| Crystal | Space group | System | Theory | Conduction-band effective mass [m0] |
|---|---|---|---|---|
| MgSnSb2O8 | C2/m | - | DFT (PBEsol) | 0.28 |
| Xe | #225 | pressure: 4 GPa | r2SCAN+D3(BJ) | 0.44 |